DFT results

orthorhombic-phase (100) Hf0.5Zr0.5O2 on top of a-SiO2, O atom (bonded to 2 Hf at 2.08 to 2.22 Å and 1 Zr at 2.11 Å; 4.0 Å from the defect's centre; 4.6 Å into the orthorhombic Hf0.5Zr0.5O2 from the interface) at interstitial H (charge -1; 4.2 Å into the orthorhombic Hf0.5Zr0.5O2 from the interface) in a stack / PBEsol ΔSCF on HSE06 geometries (remark: atoms' shifts narrowly missed their lab check; one small model of the interface; the alloy is an ordered stand-in) / O 1s CLS referenced to the mean line inside the orthorhombic Hf0.5Zr0.5O2 without the defect: -0.43 eV / ΔE_IS(O 1s) relative to the mean line in defect-free o-Hf0.5Zr0.5O2: -0.38 eV / total minus initial-state O 1s binding-energy shift, both referenced to the average inside orthorhombic Hf0.5Zr0.5O2 without the defect: -0.05 eV
a-Ga-Zn-O (cation ratio Ga:Zn = 5:1), O atom (of a hydroxyl; neighbours Ga at 1.84 Å (which has 4 O), Ga at 1.95 Å (5 O); H at 0.977 Å; 0.98 Å from the defect) at interstitial H (charge +1; as a hydroxyl; nearest metals Ga at 2.4 Å, Ga at 2.4 Å, Ga at 2.8 Å, Zn at 2.9 Å and Ga at 3.0 Å) / LAK ΔSCF on r2SCAN geometries (remark: a learned potential made the glass; without the cell's charged background, about 0.2 eV higher per unit of positive charge) / O 1s core-level binding energy shift relative to the O average in the defect-free film: 2.04 eV